Calculated properties

r2SCAN run on ordered Sn₀.₂₅Si₀.₇₅ (#160), (112̄0) surface plane, H-terminated 12.2 Å slab finished: calculated minimum direct band gap = 1.086 eV
PBE run on half-Heusler MgLiAs, (110) surface plane, t_film = 11.0 Å finished: EA = 3.19 eV
PET-OMAD-S (machine-learned potential) run on ordered Al₀.₅Ga₀.₅N (#8) finished: K0 = 189 GPa
r2SCAN+rVV10 run on WCoP (#62), (001) surface plane, t_film = 6.7 Å finished: work function Φ = 4.33 eV
PBE run on zinc blende AlSb, (110) surface plane, t_film = 13.1 Å (remark: doubtful: it includes the strain energy of another functional's geometry) finished: surface energy σ = 0.58 J/m2
PBEsol run on Li6Cl5Br (P2/m), Te substituting for Cl (site 2 of 3), 1 in 10 finished: lattice parameter a = 6.286 Å, unit cell dimension b = 3.667 Å, lattice constant c = 9.199 Å, average nearest-neighbor distance at the 6-coordinate dopant site = 2.751 Å, per-atom volume change ΔV/V0 = 5.064 %
RPBE run on MnNb, (010)-oriented film, parent-cubic {110} orientation, thickness of about 11 Å, with replacement of the outermost manganese by iron finished: magnetic moment = 0.43 μ_B/atom
PBE run on ordered Si₀.₇₅Ge₀.₂₅ (#9), (010) surface plane, H-terminated 6.7 Å slab finished: ionization potential = 4.34 eV
PBEsol run on IrNa₄O₄ (#87), (001) surface plane, t_film = 4.7 Å finished: surface energy σ = 0.50 J/m2
LDA run on Si3Ge5 (P-43m) finished: calculated electronic band gap = 0.47 eV
PBEsol run on AlInCdO₄ (#160) finished: lattice parameter a = 3.313 Å, lattice constant c = 26.96 Å, theoretical density = 6.185 g cm⁻³, avg. NN distance rNN = 1.995 Å, smallest interatomic separation = 1.845 Å
PBE run on MgCaC₄ (#8), (010) surface plane, t_film = 5.5 Å finished: avg. NN distance rNN = 1.599 Å, slab thickness between the outermost nuclei = 4.409 Å, smallest interatomic separation = 1.252 Å